Q: What does GGA-PBE give for Li3Mg2Zr2B2 [P-6m2]?
A: The V/N is 18.4 Å³ per atom.

Task: estimate the r²SCAN result for LaTiGe [P4/nmm].
Answer: V/N 23.9 Å³ per atom

Task: estimate the r²SCAN result for BaLu2CdO5 [Cmcm].
Answer: V/N 14.8 Å³ per atom

Q: What does r²SCAN give for YCo [Pm-3m]?
A: The V/N is 19.5 Å³ per atom.

Task: estimate the HSEsol result for NbS4 [Ibam].
Answer: V/N 24.4 Å³ per atom

Task: estimate the r²SCAN result for PTeO3F3 [P41].
Answer: V/N 18.1 Å³ per atom

Q: What does r2SCAN+D3 give for Lu3Al5C6 [P3m1]?
A: The V/N is 12.5 Å³ per atom.

Q: What does r²SCAN give for Ta3Ru2Rh [Pmma]?
A: The V/N is 15.8 Å³ per atom.

Q: What does r2SCAN+rVV10 give for CsNaBe2O3 [Amm2]?
A: The V/N is 17.9 Å³ per atom.

Q: What does GGA-PBE give for Cu3TaSe2S2 [Cmm2]?
A: The V/N is 22.4 Å³ per atom.

Task: estimate the r²SCAN result for EuSeO3 [P21/m].
Answer: V/N 14.9 Å³ per atom

Q: What does r2SCAN+rVV10 give for LiBa3Rh [P63/mmc]?
A: The V/N is 42.3 Å³ per atom.

Q: What does r2SCAN+rVV10 give for CuGa3As2Te2 [P-4m2]?
A: The V/N is 24.6 Å³ per atom.

Task: estimate the GGA-PBE result for Na3Mn4O8 [C2/m].
Answer: V/N 11.1 Å³ per atom

Q: What does r²SCAN give for LiRu3Si2 [I4/mmm]?
A: The V/N is 12.1 Å³ per atom.

Q: What does r²SCAN give for K3Al2H9 [P-3m1]?
A: The V/N is 12.9 Å³ per atom.

Task: estimate the GGA-PBE result for GdPt3Si [P4mm].
Answer: V/N 18.2 Å³ per atom

Task: estimate the r²SCAN result for ThC7 [C2/m].
Answer: V/N 10.9 Å³ per atom

Task: estimate the r2SCAN+rVV10 result for TlAuS [Cmcm].
Answer: V/N 26.0 Å³ per atom

Task: estimate the r²SCAN result for TaFeGe [Pnma].
Answer: V/N 14.5 Å³ per atom

Task: estimate the r²SCAN result for MgFeIrS4 [Imma].
Answer: V/N 18.3 Å³ per atom

Task: estimate the r²SCAN result for Rb2Ag4S3 [C2/m].
Answer: V/N 24.3 Å³ per atom

Q: What does GGA-PBE give for LuZr3 [Pm-3m]?
A: The V/N is 24.3 Å³ per atom.

Task: estimate the r2SCAN+U result for CsScCrF6 [I-4m2].
Answer: V/N 17.3 Å³ per atom